Relaxed structures from a DFT study of these cases:
- bulk tetragonal (P4mm) KNbO3; stress-free
- bulk bcc V; stress-free
- a shorted capacitor of tetragonal (P4mm) KNbO3 (001) between V(001) electrodes; 16 cation planes thick, ending in NbO2 below and KO above, bcc V strained to fit the film, abrupt single-domain model

They can include metastable forms, forms that only their symmetry keeps from distorting, and reference structures, such as a clean host or a free molecule. Many lattices were held, and may come from another functional. Learned potentials proposed many of the starting structures, and made any amorphous part.

A periodic stack of film and electrode (8 K, 8 Nb, 24 O and 12 V atoms), relaxed in r2SCAN+rVV10 with its third lattice vector free:
52
Lattice="3.9696 0 0 0 3.9696 0 1.9848 1.9848 42.7795" pbc="T T T"
Nb 1.985 1.985 1.796
O 3.97 1.985 1.925
O 1.985 3.97 1.925
K 3.97 3.97 3.881
O 1.985 1.985 3.976
Nb 1.985 1.985 5.844
O 3.97 1.985 5.996
O 1.985 3.97 5.996
K 3.97 3.97 7.939
O 1.985 1.985 8.042
Nb 1.985 1.985 9.904
O 3.97 1.985 10.064
O 1.985 3.97 10.064
K 3.97 3.97 12.005
O 1.985 1.985 12.113
Nb 1.985 1.985 13.971
O 3.97 1.985 14.138
O 1.985 3.97 14.138
K 3.97 3.97 16.076
O 1.985 1.985 16.192
Nb 1.985 1.985 18.044
O 3.97 1.985 18.221
O 1.985 3.97 18.221
K 3.97 3.97 20.151
O 1.985 1.985 20.279
Nb 1.985 1.985 22.124
O 3.97 1.985 22.313
O 1.985 3.97 22.313
K 3.97 3.97 24.226
O 1.985 1.985 24.383
Nb 1.985 1.985 26.219
O 3.97 1.985 26.409
O 1.985 3.97 26.409
K 3.97 3.97 28.138
O 1.985 1.985 28.593
V 1.985 1.985 30.341
V 3.97 3.97 30.893
V 3.97 1.985 32.276
V 1.985 3.97 32.276
V 3.97 3.97 33.811
V 1.985 1.985 33.931
V 3.97 1.985 35.502
V 1.985 3.97 35.502
V 1.985 1.985 37.002
V 3.97 3.97 37.155
V 3.97 1.985 38.632
V 1.985 3.97 38.632
O 3.97 1.985 40.592
O 1.985 3.97 40.592
Nb 3.97 3.97 40.551
K 1.985 1.985 42.614
O 3.97 3.97 42.696

A periodic stack of film and electrode (8 K, 8 Nb, 24 O and 12 V atoms), relaxed in r2SCAN+rVV10 with its third lattice vector free:
52
Lattice="3.9696 0 0 0 3.9696 0 1.9848 1.9848 42.8055" pbc="T T T"
O 3.97 1.985 1.673
O 1.985 3.97 1.673
Nb 1.985 1.985 1.864
O 1.985 1.985 3.7
K 3.97 3.97 3.855
O 3.97 1.985 5.773
O 1.985 3.97 5.773
Nb 1.985 1.985 5.961
O 1.985 1.985 7.807
K 3.97 3.97 7.933
O 3.97 1.985 9.867
O 1.985 3.97 9.867
Nb 1.985 1.985 10.043
O 1.985 1.985 11.895
K 3.97 3.97 12.01
O 3.97 1.985 13.948
O 1.985 3.97 13.948
Nb 1.985 1.985 14.114
O 1.985 1.985 15.972
K 3.97 3.97 16.08
O 3.97 1.985 18.019
O 1.985 3.97 18.019
Nb 1.985 1.985 18.178
O 1.985 1.985 20.04
K 3.97 3.97 20.142
O 3.97 1.985 22.084
O 1.985 3.97 22.084
Nb 1.985 1.985 22.235
O 1.985 1.985 24.103
K 3.97 3.97 24.2
O 3.97 1.985 26.152
O 1.985 3.97 26.152
Nb 1.985 1.985 26.281
O 1.985 1.985 28.16
K 3.97 3.97 28.241
Nb 1.985 1.985 30.303
O 3.97 1.985 30.261
O 1.985 3.97 30.261
V 3.97 1.985 32.22
V 1.985 3.97 32.22
V 1.985 1.985 33.692
V 3.97 3.97 33.847
V 3.97 1.985 35.348
V 1.985 3.97 35.348
V 3.97 3.97 36.923
V 1.985 1.985 37.046
V 3.97 1.985 38.586
V 1.985 3.97 38.586
V 1.985 1.985 39.979
V 3.97 3.97 40.54
O 3.97 3.97 42.288
K 1.985 1.985 42.741
